## a-In–Ga–Zn–O with cation ratio In:Ga:Zn = 2:1:1, O atom (bonded to 2 Ga and 2 Zn; 3.79 Å from the defect) at an O vacancy (charge +2; the missing O was bonded to 2 In and 2 Zn; nearest metals Zn at 2.2 Å, Zn at 2.4 Å, In at 2.5 Å, In at 2.7 Å and Ga at 2.9 Å)
HSE06 on r2SCAN geometries results
remark: such values missed their lab check; a learned potential made the glass; includes a lasting rearrangement of the glass
quadrupole coupling C_Q of ¹⁷O: 2.79 MHz

## amorphous In-Ga-Zn oxide (In:Ga:Zn = 3:1:2), O atom (bonded to 2 In and 2 Zn at 2.05 to 2.16 Å), defect-free, quenched sample 7
HSE06 on r2SCAN geometries results
remark: such values missed their lab check; a learned potential made the glass
quadrupole coupling C_Q of ¹⁷O: -3.21 MHz

## amorphous Ga-Zn oxide (Ga:Zn = 1:1), O atom (bonded to 2 Ga and 1 Zn; 3.54 Å from the defect) at an O vacancy (charge +2; the missing O was bonded to 1 Ga and 3 Zn; nearest metals Ga at 2.5 Å, Zn at 2.6 Å, Zn at 2.7 Å, Zn at 2.8 Å and Ga at 3.6 Å)
LAK on r2SCAN geometries results
remark: such values missed their lab check; a learned potential made the glass; includes a lasting rearrangement of the glass
quadrupole coupling C_Q of ¹⁷O: 4.75 MHz

## amorphous In-Zn-O with In:Zn = 5:1, O atom (bonded to 3 In and 1 Zn; 3.64 Å from the defect) at an O vacancy holding one H (charge -1; as H on metal; the missing O was bonded to 3 In; nearest metals In at 1.9 Å, In at 2.0 Å, In at 2.4 Å, In at 2.7 Å and Zn at 4.0 Å)
HSE06 on r2SCAN geometries results
remark: such values missed their lab check; a learned potential made the glass; the structure isn't a minimum in HSE06; it may ionize in a larger cell; metals trap two of the electrons, and in HSE06 such forms are almost never as stable as charge +1
quadrupole coupling C_Q of ¹⁷O: -2.98 MHz

## a-In–Ga–Zn–O with cation ratio In:Ga:Zn = 1:3:6, O atom (bonded to 2 Ga and 1 Zn at 1.85 to 1.99 Å), non-defective cell, melt-quench realization 3
HSE06 on r2SCAN geometries results
remark: such values missed their lab check; a learned potential made the glass
quadrupole coupling C_Q of ¹⁷O: 5.54 MHz

## amorphous In-Zn oxide (In:Zn = 1:3), O atom (bonded to 1 In and 3 Zn; 3.58 Å from the defect) at an O vacancy (charge +2; the missing O was bonded to 4 Zn; nearest metals Zn at 2.4 Å, Zn at 2.5 Å, Zn at 2.5 Å, Zn at 2.6 Å and Zn at 2.8 Å)
HSE06 on r2SCAN geometries results
remark: such values missed their lab check; a learned potential made the glass
quadrupole coupling C_Q of ¹⁷O: 3.14 MHz

## low-density a-InGaZnO4 (ρ = 5.53 g/cm³), O atom (neighbours Zn at 1.83 Å (which has 3 O), Ga at 1.84 Å (4 O), In at 2.15 Å (6 O); 3.07 Å from the defect) at an O vacancy (charge +2; the missing O was bonded to 1 Ga and 3 Zn; nearest metals Ga at 2.3 Å, Zn at 2.6 Å, Zn at 3.1 Å, Zn at 3.5 Å and Ga at 3.6 Å)
r²SCAN results
remark: such values missed their lab check; a learned potential made the glass
quadrupole coupling C_Q of ¹⁷O: 3.85 MHz
field-gradient asymmetry η: 0.64

## amorphous In-Zn-O with In:Zn = 1:2, O atom (bonded to 1 In and 3 Zn; 3.41 Å from the defect) at interstitial H (charge +1; as a hydroxyl; nearest metals Zn at 2.3 Å, In at 2.6 Å, In at 2.8 Å, In at 2.9 Å and Zn at 3.2 Å)
r²SCAN results
remark: such values missed their lab check; a learned potential made the glass
quadrupole coupling C_Q of ¹⁷O: -4.35 MHz
field-gradient asymmetry η: 0.63